First-principles data

compound  symmetry  system  method  remark  result
AgMgO6Se2  C2/m, #12  +2.4% uniaxial strain along [100], other dimensions held  HSE06  -  theoretical band gap 0.00 eV
Hf2Ru  P-3m1, #164  -  HSE06  without LO-TO splitting  top optical phonon 185 cm⁻¹
Cs2SrCdCl6  Fm-3m  -1.6% biaxial strain in the (110) plane  mBEEF  -  volume 32.9 Å³ per atom
As4Nb3O4Ta  Cm, #8  -  MACE-MPA-0 (machine-learned potential)  -  energy of formation -1.19 eV per atom
P2Pd2Ta  P-3m1, #164  on the lattice of ZrPd2P2  LAK  -  theoretical band gap 0.00 eV
Mg2SeTe  R3m  -3.6% biaxial strain in the (0001) plane, other dimensions held  vdW-DF-cx  -  energy relative to the unstrained cell 24.67 meV/atom; mean in-plane stress, positive in tension -3.847 GPa
MgSiPSb  I212121  -  r2SCAN+D4+SOC  -  mean electron mass 0.26 electron masses
Pt2Ta5Ti  P-4m2, #115  -  LAK  -  volume 17.5 Å³ per atom